{"compound": "MgLaSb2", "space_group": "P4/nmm", "system": "V_Sb^{×} center (4-fold site), 32-atom supercell", "method": "r2SCAN+SOC", "density of states within about 0.4 eV of the Fermi level [states/eV per atom]": 0.435}
{"compound": "Mg2Ni3B", "space_group": "R-3m", "system": "Au substituting for Ni, 1 in 12", "method": "LDA", "density of states within about 0.4 eV of the Fermi level [states/eV per atom]": 0.447}
{"compound": "HfNbN2", "space_group": "Pbcm", "method": "GGA-PBEsol", "density of states within about 0.4 eV of the Fermi level [states/eV per atom]": 0.312}
{"compound": "Pt5Ag3", "space_group": "Cmmm", "system": "neutral Ag vacancy (next to 4 Ag and 8 Pt), 32-atom cell", "method": "HSE", "density of states within about 0.4 eV of the Fermi level [states/eV per atom]": 0.595}